Task: estimate the rMS-RPBEl result for SiSSe in #14 (remark: doubtful).
Answer: electron band mass 0.90 m0

Task: estimate the r²SCAN result for Ta4Cu in #87.
Answer: bulk modulus 193 GPa

Q: What does PET-OMat-S (machine-learned potential) give for Sr2RhCoSi2 in #115 ((001) plane strained biaxially by +2.4%)?
A: The volume per atom is 24 Å³/atom.

Task: estimate the PET-MAD-S 1.6 (machine-learned potential) result for Si5GeC4 in #44 (ε_[100] = +1%, uniaxial).
Answer: volume per atom 12 Å³/atom

Task: estimate the N12 result for FeSn4 in #124 ((001) plane strained biaxially by +0.5%).
Answer: near-Fermi-level density of states (DOS, window half-width ≈ 0.2 eV) 0.465 states/eV per atom

Q: What does r²SCAN give for chalcopyrite CdSiAs2 ((100) plane strained biaxially by -0.75%)?
A: The electron band mass is 0.08 m0.

Task: estimate the HSE06 result for MoP in #187.
Answer: near-Fermi-level density of states (DOS, window half-width ≈ 0.2 eV) 0.289 states/eV per atom and Fermi-surface average of v_F 7.853 10⁵ m/s

Q: What does PET-OMat-S (machine-learned potential) give for NiTi in #157 (ε_[0001] = -1%, uniaxial)?
A: The elastic strain energy is 0.363 meV atom⁻¹ and the tension-positive uniaxial stress is -0.876 GPa.

Q: What does WC give for MoO2 in Pa-3?
A: The near-Fermi-level density of states (DOS, window half-width ≈ 0.4 eV) is 0.460 states/eV per atom, the spin polarisation of the electronic states near the Fermi level is 28.86 % and the maximum spin magnetic moment on a single atom is 1.632 Bohr magnetons.

Q: What does rVV10 give for C6H8F4Hg2N2 in #2 (remark: doubtful)?
A: The directionally averaged hole effective mass (harmonic mean) is 1.860 m0.

Q: What does r²SCAN give for Fe2Si in P-3m1 (-0.8% uniaxial strain along [0001]) (remark: doubtful)?
A: The net magnetic moment μ is 0.7 Bohr magnetons per atom.

Q: What does HSE06 give for Pb4N2HBr in R-3m (remark: doubtful: it includes the strain energy of another functional's geometry)?
A: The enthalpy of formation is 0.4 eV/atom.

Q: What does r2SCAN-L give for ZrSe3 in P21/m?
A: The threshold energy for strong absorption (10 per micrometer) is 1.592 eV, the reflectance at 589 nm is 33.18 %, the 589 nm refractive index is 3.582, the extinction coefficient κ (λ = 589 nm) is 0.668, the 193 nm refractive index is 1.268 and the extinction coefficient κ (λ = 193 nm) is 2.163.

Task: estimate the EAM (force field) result for TaPt3 in #221 ((110) plane strained biaxially by +2%).
Answer: elastic strain energy 7.017 meV atom⁻¹ and ⟨σ_∥⟩ (tension positive) 3.449 GPa

Task: estimate the r²SCAN result for HfMn2Ni9 in #123 (ε_[100] = -0.75%, uniaxial).
Answer: calculated band gap E_g 0.0 eV

Q: What does PBEsol give for V4Re in #87 (in the Ta4Re lattice)?
A: The near-Fermi-level density of states (DOS, window half-width ≈ 0.2 eV) is 1.490 states/eV per atom.

Q: What does SevenNet-0 (machine-learned potential) give for Sc5BiSe4 in #71?
A: The volume per atom is 22 Å³/atom.

Task: estimate the PET-OMAD-S (machine-learned potential) result for AgTl5 in #123.
Answer: enthalpy of formation 0.0 eV/atom

Q: What does PBEsol give for Mg2Cd2HgTe5 in #8 ((001) plane strained biaxially by -2%)?
A: The electron band mass is 0.09 m0.

Q: What does DD-r2SCANH give for pyrochlore Bi2Sn2O7 ((110) plane strained biaxially by -2%)?
A: The calculated band gap E_g is 4.2 eV.
When unstrained Bi2Sn2O7 (phase not stated) is measured, the optical gap is 2.79 eV (powder, direct-transition Tauc plot, UV-vis diffuse reflectance).

Q: What does PET-MAD-S 1.6 (machine-learned potential) give for Pt6Al8Si in #148?
A: The volume per atom is 16 Å³/atom.

Task: estimate the r²SCAN result for La2Li2HfZrPt4 in #21.
Answer: volume per atom 21 Å³/atom

Q: What does evGW@r2SCAN give for Zr4Pt4SnGeSi2 in Pm?
A: The calculated minimum direct energy gap is 1.592 eV.

Q: What does PET-OMat-S (machine-learned potential) give for LaAgPb2Al in #119 (remark: without LO-TO splitting)?
A: The highest Γ-point phonon frequency is 188 cm⁻¹.